Simulation summary

Crystal; Symmetry; Case; Functional; Remark; Surface energy [J/m²]
B2CN; Pmma; (012) surface; DFT (r2SCAN); -; 2.23
AuIn3Mg2Rh2Ti3(001) slab; I-4m2; -; DFT (r2SCAN); may be polar; 1.51